First-principles data

ωB97X-D3(BJ) predicts that the gas-phase abstraction Mo(PhEt)2 + H → Mo(cyclo[C(CHCH3)CHCHCHCHCH])(PhEt) + H2 (PhEt: ethylbenzene) has an entropy of reaction at 298 K and 1 bar of 33.8 J/(mol K) and a ΔZPE_rxn of -10.1 kJ/mol.
harmonic transition-state theory on optB88-vdW//rev-vdW-DF2 predicts that the reaction Ru(tmm)(CO)3* → Ru(CH2C(CH)CH2)(CO)3* + H* on Ru(0001) precovered with 3.8 NH per nm² (1.59 nm² cell, tmm: trimethylenemethane) (remark: the same calculation in rev-vdW-DF2 missed its lab check on clean surfaces' barriers; an adsorbed state may be short-lived; may be too fast, as any rise to the separated fragments isn't counted) has a 200 °C forward rate constant, log10(k/s⁻¹) of 9.0, a 300 °C forward rate constant, log10(k/s⁻¹) of 9.7 and a 400 °C forward rate constant, log10(k/s⁻¹) of 10.2.
r²SCAN+rVV10 gives the band of the bend of CH bonded to two C and Hf (the 5th highest in wavenumber of 5 such; 2 modes per cell) at the reacting site after the step O-H* + Hf(MeCp)2Me(OMe) → O-Hf(MeCp)2(OMe)* + CH4 on α-cristobalite SiO2(101) with a single-silanol density of 4.9 nm⁻² (1.6 nm² surface cell) (remark: such values missed their lab check in r2SCAN+rVV10; the product may have lower forms) a lower end of the band's harmonic frequency range of 802 cm⁻¹ and a highest harmonic normal-mode frequency within the band of 814 cm⁻¹.
r²SCAN+rVV10 predicts that the reaction SiH2(NEt2)2 → C8H21N2Si* + H* (by C-H scission; SiH2(NEt2)2 = bis(diethylamino)silane) at a full inhibitor layer of butanethiol (bound by BuSH → C4H9S* + ½ H2; 5.9 per nm²), less one molecule per cell, on clean Mo(110) surface (surface cell area 1.54 nm²) (remark: an unconfirmed saddle) has a QTAIM charge of the reacting Mo atom at the transition state of 0.24 e, a QTAIM charge of the reacting C atom at the transition state of -0.28 e and a QTAIM charge of the reacting H atom at the transition state of -0.20 e.
RPBE on r²SCAN+rVV10 geometries predicts that one Rh atom on free-standing graphene with a 21.8° tilt boundary of pentagons and heptagons (remark: the same calculation in r2SCAN+rVV10 missed its lab check) has a binding energy at the global-minimum site with respect to the free atom, positive if bound of 1.54 eV, a transition-state energy relative to the isolated atom, for passage through the sheet of 3.35 eV, an energy at the most stable site relative to an adatom on the pristine sheet of -0.64 eV and an energy change from an adatom on the pristine sheet to the transition state for crossing the sheet of 4.25 eV.
r²SCAN+rVV10 gives a Si atom (bonded to 3 Cl and Si) of intact adsorbed Si2Cl6 on amorphous Si3N4 with areal densities of 4.3 × 10¹⁴ NH2/cm² and 4.3 × 10¹⁴ NH/cm² (coverage 0.86 × 10¹⁴ cm⁻²) (remark: one small patch, and a learned potential made the glass; the surface is metastable, as it has a lower form) a shortest Si–Cl bond length of 2.04 Å, a max. Si-Cl bond distance of 2.07 Å, an internuclear distance of the silicon-silicon bond of 2.36 Å and a height z (z = 0 at the top heavy atom of the adsorbate-free surface) of 1.7 Å.
PBE0-D3(BJ)//ωB97X-D3(BJ) predicts that the gas-phase dissociative ionization e⁻ + MoO2Me → Mo(O)Me⁺ + O + 2 e⁻ (remark: not checked against measurements) has a thermochemical threshold E_th(0 K) of 13.89 eV.
DFT (r2SCAN) gives one H atom captured by and sitting in an O vacancy of amorphous InGaZnO4 (total charge 0, r(H–Zn)₁ = 1.70 Å, r(H–Zn)₂ = 1.86 Å, r(H···O) = 2.69 Å to the nearest O) (remark: a learned potential made the glass) a Bader charge of H of -0.48 e.
rev-vdW-DF2 gives substitutional P at the Co site 1.9 Å below the Co/Si-terminated CoSi2(110) surface a Δz of P from the topmost clean-surface atoms (positive outward) of -1.80 Å, an off-site displacement of P of 0.13 Å, a nearest-neighbor P–Si distance of 2.46 Å, a Bader charge on P of -1.38 e and a greatest distance moved by a host atom of 0.32 Å.
rev-vdW-DF2 predicts that adsorbed CH2CHCHCCHCH on Cu(111) has a net adsorbate charge (Bader partitioning of the electron density) of -0.88 e, a Δφ on adsorption at 0.9 nm² per adsorbate of -0.79 eV and an upper end of the adsorbate's harmonic vibrational spectrum of 3109 cm⁻¹.
optB88-vdW on rev-vdW-DF2 geometries gives an ordered monolayer of the alcohol C8H18O (R-OH → RO* + H*, R = octyl, H* on a surface anion) on bare anatase TiO2(101) (3.45 molecules per nm², 2 per cell) (remark: this kind of calculation missed its lab check; such changes were mostly too negative; protons moved, so the layer isn't quite the equation's product) a work function change upon coating (vacuum level shift, no band bending) of -1.47 eV.
optB88-vdW//rev-vdW-DF2 predicts that the dissociation of adsorbed Ti(C2H5)Cl3 into adsorbed TiCl3 and C2H5 on the Al-terminated Al3Ti(110) surface (remark: this method puts whole depositions too far uphill) has a reaction energy with each species adsorbed separately of 0.32 eV.